{"formula": "rhombohedral Ta2BSe2", "sg": "R-3m", "case": "nanosheet, 1 monolayer", "xc": "r2SCAN", "remark": "doubtful: it includes the strain energy of another functional's geometry", "E_f [eV atom⁻¹]": -0.9}
{"formula": "trigonal Ca3Zn2Ga", "sg": "P-3m1", "xc": "PBEsol", "E_f [eV atom⁻¹]": -0.3}
{"formula": "monoclinic Be2Si2PAs3", "sg": "C2", "xc": "r2SCAN+D3(BJ)", "remark": "doubtful: it includes the strain energy of another functional's geometry", "E_f [eV atom⁻¹]": -0.3}
{"formula": "hexagonal Ca3IrIn3Ge2", "sg": "P-62m", "xc": "PBEsol", "E_f [eV atom⁻¹]": -0.6}
{"formula": "In3Bi3Se3S5", "sg": "P1", "xc": "r2SCAN", "E_f [eV atom⁻¹]": -0.5}
{"formula": "monoclinic Au3GaSn", "sg": "P21/m", "xc": "LDA", "remark": "doubtful: it includes the strain energy of another functional's geometry", "E_f [eV atom⁻¹]": -0.1}
{"formula": "Au2Ag3", "sg": "C2/m", "xc": "HSE06", "remark": "doubtful: it includes the strain energy of another functional's geometry", "E_f [eV atom⁻¹]": -0.1}
{"formula": "tetragonal ZrTaIr2", "sg": "P4/mmm", "xc": "HSE06", "remark": "doubtful: it includes the strain energy of another functional's geometry", "E_f [eV atom⁻¹]": -0.8}
{"formula": "Rh2O3(II)-type Al2O3", "xc": "PBEsol", "E_f [eV atom⁻¹]": -3.1, "lab value": "Al2O3 (α, R-3c): formation enthalpy = -1669.8 kJ/mol (298 K)"}
{"formula": "Sc6RuSe2", "sg": "P-62m", "xc": "r2SCAN", "E_f [eV atom⁻¹]": -0.9}
{"formula": "orthorhombic MgZr2N3", "sg": "Pnma", "xc": "mBEEF", "remark": "doubtful: it includes the strain energy of another functional's geometry", "E_f [eV atom⁻¹]": -1.7}
{"formula": "orthorhombic InAl4P3As2", "sg": "Imm2", "xc": "HSE06", "E_f [eV atom⁻¹]": -0.6}